Computed values

r2SCAN gives a neutral Ru-on-Rh antisite in Ru3Rh [P-6m2] (36-atom cell) an electronic DOS in a window of about ±0.4 eV centered on the Fermi energy of 0.841 states/eV per atom.
r2SCAN gives C7Ta6Zr [R-3m, rhombohedral] an electronic DOS in a window of about ±0.4 eV centered on the Fermi energy of 0.280 states/eV per atom.
PBEsol predicts that a La substitutional on Sr in O6ReSr2Ti [Fm-3m, cubic] (1-in-8 replacement) has an electronic DOS in a window of about ±0.4 eV centered on the Fermi energy of 0.371 states/eV per atom, a spin polarisation near the Fermi level of 8.80 %, a M_tot per cell of 5.325 μB and a largest on-site spin moment of 1.011 μB.
PBE+D3(BJ) gives ordered Zn0.25Cd0.75Te [Pm-3m, cubic] an electronic DOS in a window of about ±0.4 eV centered on the Fermi energy of 0.387 states/eV per atom.